compound; symmetry; system; method; calculated band gap [eV]
Ba2TlPCl2; P-6m2; -2.25% uniaxial strain along [1-100]; r²SCAN; 0.78
C₆H₈As₂; P2₁/c; at 4 GPa; LDA; 0.78